First-principles data

LC-ωPBE-D3(BJ)/SMD//B3LYP-D4 gives the aqueous cleavage of the B-O bond of [B(OH)F2-OSiH3]⁻ (a cluster model of borosilicate glass) by acid hydrolysis with H3O⁺ (3 further explicit waters, etchant at 1 mol/L, dissociative path) (remark: this method missed its lab check) a Gibbs energy change ΔG for forming the prereaction complex from the separated reactants at 25 °C of 8.0 kJ/mol, a Gibbs energy of the first transition state relative to the separated reactants (B-O breaks, 25 °C) of 64.5 kJ/mol, a G_INT − ΣG(isolated reactants) at 25 °C for the bond-broken intermediate with the vacated site unoccupied of 58.9 kJ/mol and a product-complex free energy at 25 °C, referenced to the free reactants of 18.0 kJ/mol.

ωB97M-V/SMD//B3LYP-D4 gives the aqueous cleavage of the Si-Si bond of Si(AsH2)(SiH3)(OH)-SiH3 (a cluster model of silicon with arsenic) by HF (3 further explicit waters, etchant at 1 mol/L, associative path) (remark: this method missed its lab check) a Gibbs energy change ΔG for forming the prereaction complex from the separated reactants at 25 °C of 19.1 kJ/mol, a Gibbs activation energy ΔG‡ of TS1 measured from the separate reactants (2 H transfers with formation of the Si-F bond, 25 °C) of 58.1 kJ/mol, a Gibbs free energy of the intermediate (adduct) relative to the separated reactants at 25 °C of 46.1 kJ/mol, a TS2 free energy relative to the sum of the isolated reactants (Si-Si breaking, transfer of 2 H, T = 25 °C) of 94.4 kJ/mol and a product-complex free energy at 25 °C, referenced to the free reactants of -89.6 kJ/mol.

ωB97M-V/SMD//B3LYP-D4 gives acid hydrolysis of the Ge–Te bond in the GeTe cluster model GeH2(OH)-TeGeH3 by aqueous H3O⁺ (3 further explicit waters, etchant at 1 mol/L, direct path with no adduct) (remark: this method missed its lab check; probably too high, as the hydronium must stay beside the bond) a Gibbs energy change ΔG for forming the prereaction complex from the separated reactants at 25 °C of 22.1 kJ/mol, a Gibbs energy of the first transition state relative to the separated reactants (3 H transfers, 25 °C) of 106.5 kJ/mol, a relative Gibbs energy of the intermediate (bond unbroken, 25 °C, separated reactants = 0) of 93.2 kJ/mol, a Gibbs energy of the second transition state relative to the separated reactants (Ge-O forms and Ge-Te breaks, 25 °C) of 98.0 kJ/mol and a product-complex free energy at 25 °C, referenced to the free reactants of 55.5 kJ/mol.

ωB97M-V/C-PCM//B3LYP-D4 gives the rupture of the Si–Si bond in SiH(SiH3)2-SiH3 (a cluster representing silicon) on acid hydrolysis with H3O⁺ in aqueous medium (3 further explicit waters, etchant at 1 mol/L, direct path with no adduct) (remark: this method missed its lab check; probably too high, as the hydronium must stay beside the bond) a Gibbs energy change ΔG for forming the prereaction complex from the separated reactants at 25 °C of 39.7 kJ/mol, a Gibbs energy at 25 °C of the activated complex (forming Si···O, breaking Si···Si, transfer of 2 H) minus that of the isolated reactants of 200.2 kJ/mol and a product-complex free energy at 25 °C, referenced to the free reactants of 1.9 kJ/mol.

r2SCAN-D4/SMD//B3LYP-D4 predicts that water-induced In–P bond scission in aqueous In(OH)2(H2O)-PH2 (a molecular model of InP) (3 further explicit waters, in pure water, hydrolysis) (remark: this method missed its lab check; includes the metal's uptake of water; the metal may hold too few waters) has a Gibbs energy change ΔG for forming the prereaction complex from the separated reactants at 25 °C of -11.3 kJ/mol, a G(TS1) − G(separated reactants) for H transfer at 25 °C of 62.0 kJ/mol, a G_rel of the intermediate (bond retained, no new ligand but H₂O on the metal, T = 25 °C, isolated reactants as zero) of 20.9 kJ/mol and a product-complex free energy at 25 °C, referenced to the free reactants of 25.6 kJ/mol.

ωB97M-V/C-PCM//B3LYP-D4 predicts that F⁻-mediated Ge–Ge scission of Ge(GeH3)(SiH3)(OH)-GeH3 (a cluster representing SiGe) in aqueous medium (3 further explicit waters, etchant at 1 mol/L, direct path with no adduct) (remark: this method missed its lab check) has a Gibbs energy change ΔG for forming the prereaction complex from the separated reactants at 25 °C of 29.1 kJ/mol, a Gibbs free energy change from the separated reactants to the bond-cleaved intermediate bearing a new group on the central atom at 25 °C of 100.3 kJ/mol, a G(TS2) − G(separated reactants) for H transfer at 25 °C of 123.5 kJ/mol and a product-complex free energy at 25 °C, referenced to the free reactants of 35.3 kJ/mol.

ωB97M-V/C-PCM//B3LYP-D4 gives Si–C bond cleavage in the SiC or SiCO cluster model Si(OH)F2-CH2SiH3 by OH⁻ in aqueous solution (3 further explicit waters, etchant at 1 mol/L, associative path) (remark: this method missed its lab check) a Gibbs energy change ΔG for forming the prereaction complex from the separated reactants at 25 °C of -32.5 kJ/mol, a Gibbs activation energy ΔG‡ of TS1 measured from the separate reactants (2 H transfers with formation of the Si-O bond, 25 °C) of 21.8 kJ/mol, a Gibbs free energy of the intermediate (adduct) relative to the separated reactants at 25 °C of -43.6 kJ/mol, a free energy of the second transition state (Si–C bond breaking and hydrogen transfer) relative to the isolated reactants at 25 °C of 79.5 kJ/mol and a product-complex free energy at 25 °C, referenced to the free reactants of -115.2 kJ/mol.

r2SCAN-D4/SMD//B3LYP-D4 gives the aqueous cleavage of the Si-O bond of Si(OH)3-OSO2OH (a cluster model of SiO2 in sulfuric acid) by water (helped by H3PO4) (3 further explicit waters, etchant at 1 mol/L, associative path) (remark: this method missed its lab check) a Gibbs energy change ΔG for forming the prereaction complex from the separated reactants at 25 °C of -38.7 kJ/mol, a ΔG‡(TS1) vs. separated reactants (Si–O formation, 25 °C) of 3.5 kJ/mol, a Gibbs free energy of the intermediate (adduct) relative to the separated reactants at 25 °C of -15.0 kJ/mol, a Gibbs energy of the Si–O cleavage/H-transfer transition state TS2 at 25 °C relative to the reactants at infinite separation of -15.2 kJ/mol and a product-complex free energy at 25 °C, referenced to the free reactants of -43.3 kJ/mol.